Simulation summary

A neutral Sn interstitial in SnSi2Ge3 [Cc] (36-atom cell) was studied in r²SCAN, where its largest shift of a host atom equals 2.502 Å.